When barium nickel tantalate (Ba3NiTa2O9) [P-3m1, no. 164] is calculated with r2SCAN+U, Reuss's bound at 300 K, the bulk modulus at 300 K (Reuss average, r2SCAN+U) is 146.6 GPa.

We ran r2SCAN+U, Reuss's bound at 300 K on wolframite-type manganese molybdate and found that its bulk modulus at 300 K (Reuss average, r2SCAN+U) is 120.5 GPa.

We ran r2SCAN+U, Reuss's bound at 300 K on NaCaMnO4 [Pnma, no. 62] and found that its bulk modulus at 300 K (Reuss average, r2SCAN+U) is 65.0 GPa.

We ran r2SCAN+U, Reuss's bound at 300 K on PbVO3 [P4mm, no. 99] and found that its bulk modulus at 300 K (Reuss average, r2SCAN+U) is 43.6 GPa.